Computed values

| compound | space group | method | effective mass of electrons [m₀] |
|---|---|---|---|
| LiYPdGe | F-43m | r²SCAN | 0.43 |
| Sr2Ag3RuO6 | C2/m, #12 | r²SCAN | 2.50 |
| TiGeVO6 | P4_2nm, #102 | r²SCAN+U | 12.00 |
| CeBrCl3 | C2/m, #12 | r²SCAN+rVV10 | 46.00 |
| K2IrAgH6 | P-3m1 | r²SCAN | 0.69 |
| RbNiScCl6 | P312 | r²SCAN+U+rVV10 | 22.00 |
| ordered Mg0.25Hg0.75Se | I-42m, #121 | r²SCAN+rVV10 | 0.05 |
| CaLa4Cu6S10 | P-1, #2 | r²SCAN | 1.50 |
| antiferroelectric PZO | - | r²SCAN | 0.40 |
| Rb3RuOF5 | I4mm, #107 | r²SCAN | 25.00 |
| NaCuThTe3 | Cmcm, #63 | r²SCAN+rVV10 | 0.86 |
| Rb3HgZn2F9 | P-3m1, #164 | r²SCAN | 0.52 |
| MnTaNbO6 | P4_2nm, #102 | r²SCAN+U | 1.90 |
| RbBiCo2Cl8 | R-3, #148 | r²SCAN+U+rVV10 | 13.00 |
| ordered SnSe1.5S0.5 | P-1, #2 | r²SCAN+rVV10 | 0.36 |
| FeP4 (iron tetraphosphide) | C2/c, #15 | r²SCAN | 1.10 |